DFT results

| Formula | Symmetry | System | Functional | Remark | Energy of formation [eV] |
|---|---|---|---|---|---|
| wurtzite GaN | - | neutral gallium self-interstitial, supercell of 36 atoms, under nitrogen-rich conditions | DFT (PBE) | - | 9.16 |
| marcasite-type FeP₂ | Pnnm, no. 58 | neutral iron vacancy, supercell of 24 atoms, under phosphorus-rich conditions | r2SCAN meta-GGA | - | 2.30 |
| InSc₃N₄ | Pmmm, no. 47 | neutral nitrogen vacancy (site 1 of 3), 32-atom cell, μ_i = μ_i(pure element) | DFT (PBE) | - | 3.71 |
| Ru₃WO₈ | Pmmm, no. 47 | neutral oxygen vacancy (site 2 of 4), 24-atom cell, μ_i = μ_i(pure element) | optB86b-vdW | doubtful: it includes the strain energy of another functional's geometry | 3.89 |
| MoWSe₄ | P6̄m2, no. 187 | neutral tungsten-on-molybdenum antisite defect, 24-atom supercell at +0.75% equibiaxial strain parallel to (0001), pure elements as reservoirs | optB88-vdW | doubtful: it includes the strain energy of another functional's geometry | 0.47 |
| MoW₃O₁₂ | P4mm, no. 99 | neutral tungsten vacancy (site 2 of 3), 32-atom cell, μ_i = μ_i(pure element) | DFT (PBEsol) | - | 19.12 |
| Sn2Ge5Si | P3m1 | neutral Ge vacancy (site 1 of 5), under -2.4% of biaxial strain in the (0001) plane, 32-atom cell, from the pure elements | SevenNet-0 (machine-learned potential) | - | 0.26 |
| SnSi3O8 | Cmmm | neutral O vacancy (next to 1 O, 2 Si and 1 Sn), 24-atom cell, from the pure elements | DFT (PBEsol) | - | 3.94 |
| WNbTe₄ | P6̄m2, no. 187 | neutral interstitial lithium atom, 24-atom cell, μ_i = μ_i(pure element) | DFT (PBEsol) | doubtful: it includes the strain energy of another functional's geometry | -0.83 |
| Al₆CoRu₃ | P3m1, no. 156 | neutral cobalt self-interstitial, 30-atom cell, μ_i = μ_i(pure element) | DFT (PBE) | doubtful: it includes the strain energy of another functional's geometry | -1.59 |
| Nb₃CN₂ | R32, no. 155 | neutral niobium vacancy, 24-atom cell, μ_i = μ_i(pure element) | DFT-LDA | - | 4.66 |
| Al3PAs2 | I-4m2 | neutral Al vacancy (next to 4 As), 30-atom cell, from the pure elements | DFT (PBE) | doubtful: it includes the strain energy of another functional's geometry | 4.06 |